Calculated properties

| formula | space group | theory | calculated least direct gap [eV] | calculated band gap with spin-orbit coupling [eV] | density [g/cm³] | energy above competing phases [meV/atom] |
|---|---|---|---|---|---|---|
| Ca2 Nb1 O10 Sc1 Si2 | P-1 | PBE0 | 5.83 | 5.80 | 3.68 | 15 |